Simulation summary

Co diffusion along the Σ13 (510)[001] symmetric tilt grain boundary in fcc Cu
functional: PBEsol
remark: the same calculation in r2SCAN missed its lab check
segregation energy relative to the most stable site in bulk Cu (negative = favourable): 0.21 eV